{"compound": "ScAsS3Se", "space_group": "P1", "method": "SevenNet-l3i5 (machine-learned potential)", "lowest ω_opt(Γ) (< 0 if imaginary) [1/cm]": 45.18}
{"compound": "In4BAs4Sb", "space_group": "R3m, no. 160", "method": "DFT (PBEsol)", "lowest ω_opt(Γ) (< 0 if imaginary) [1/cm]": 26.37}
{"compound": "ZrNbWPd", "space_group": "Immm, no. 71", "system": "uniaxially strained by -1% along [010]", "method": "r2SCAN meta-GGA", "lowest ω_opt(Γ) (< 0 if imaginary) [1/cm]": 58.48}
{"compound": "Li2TlAsCl6", "space_group": "R-3, no. 148", "method": "DFT (PBEsol)", "lowest ω_opt(Γ) (< 0 if imaginary) [1/cm]": 36.30, "mean electronic dielectric constant ε∞": 3.813, "polarization-averaged long-wavelength refractive index": 1.953, "refractive index difference ne − no": -0.011}